Calculated properties

Compound & System & Theory & Remark & Domain-wall expansion (wall-normal) [pm] \\
\hline
the 180° domain wall on (21-30) in wurtzite CdSe & an IDB* with a kink every 2½ cells, whose step moves those kinks, at -3% biaxial strain across the polar axis & r2SCAN+rVV10 & this method missed its lab check & 14 \\
wurtzite ZnO, 180° domain wall, (11-20) wall plane & {11-20} inversion domain boundary, biaxially strained by -3% in the plane normal to [0001] & r2SCAN+rVV10 & this method missed its lab check & 10 \\
the 180° domain wall on (21-30) in wurtzite GaN & an IDB* with a kink every 2½ cells, whose step moves those kinks, at +1% biaxial strain across the polar axis & r2SCAN+rVV10 & this method missed its lab check & 5 \\
wurtzite CuI, 180° domain wall, (10-10) wall plane & zigzag 180° wall with IDB* atomic structure, +3% biaxial strain ⊥ P_s & r2SCAN+rVV10 & this method missed its lab check & -9 \\